MgH₄O₂Cl₂ (space group #12) (applied [001]–[010] shear of +2.25%) was studied in DFT-PBE (remark: without LO-TO splitting), where its highest phonon wavenumber at q = 0 (without LO–TO splitting) equals 3497 1/cm.